an O vacancy in amorphous InGaZnO4 of low density (5.24 g/cm³), 168-atom sample no. 8 | DD-PBE0 + transition-state theory with r2SCAN prefactors (remark: a learned potential made the glass; not checked against measurements) | log10 of the defect's diffusivity in cm²/s (at 100 °C, Fermi level at the conduction band minimum, with trapping at charge 0): -36.4 | log10 of the defect's diffusivity in cm²/s (at 200 °C, Fermi level at the conduction band minimum, with trapping at charge 0): -28.9 | log10 of the defect's diffusivity in cm²/s (at 300 °C, Fermi level at the conduction band minimum, with trapping at charge 0): -24.0 | log10 of the defect's diffusivity in cm²/s (at 400 °C, Fermi level at the conduction band minimum, with trapping at charge 0): -20.5